{"formula": "TlNp(SO4)2", "sg": "C2/m", "xc": "r2SCAN", "valence band effective density of states Nv at 300 K [cm⁻³]": 1.3e+21, "spacing between the uppermost valence band and the next one of like spin [eV]": 0.08, "energy offset to the valence-band maximum of the other spin channel [eV]": 2.93}
{"formula": "CeLaCs2S4", "sg": "P-3m1", "xc": "r2SCAN+rVV10", "valence band effective density of states Nv at 300 K [cm⁻³]": 1.2e+21, "spacing between the uppermost valence band and the next one of like spin [eV]": 2.06, "energy offset to the valence-band maximum of the other spin channel [eV]": 2.08}